{"compound": "rhombohedral SrCaS₂O₈", "space_group": "R3̄, no. 148", "system": "-0.8% [0001] uniaxial strain", "method": "HSE06", "computed direct band gap [eV]": 8.095, "harmonic average of the effective mass of holes over crystal directions [m_e]": 2.940, "E(ε) − E(0) [meV/atom]": 0.187, "σ (uniaxial, tension positive) [GPa]": -0.333}
{"compound": "Zr2Ti2MoC4", "space_group": "Cm", "system": "-1.5% biaxial strain in the (001) plane", "method": "r2SCAN", "unit-cell parameter a [Å]": 9.776, "b lattice parameter [Å]": 4.516, "c-axis length [Å]": 6.977, "crystallographic density Dx [g/cc]": 6.350, "average distance from each atom to its closest neighbor [Å]": 2.116, "distance from carbon to the closest atom in its first coordination shell [Å]": 2.045}
{"compound": "tetragonal Al₆VCrMn₈", "space_group": "I4/mmm, no. 139", "method": "PBEsol", "remark": "doubtful", "bulk modulus B0 [GPa]": 185}
{"compound": "tetragonal TiAlCo₂", "space_group": "P4/mmm, no. 123", "method": "r2SCAN", "density of electronic states g(E) within roughly 0.2 eV on either side of the Fermi level [states/eV per atom]": 0.308, "average Fermi velocity [10⁵ m/s]": 4.300, "spin polarization ratio near the Fermi energy [%]": 94.74, "Hill-averaged shear modulus GH [GPa]": 109.8, "E_Hill [GPa]": 273.3, "C11 [GPa]": 335.8}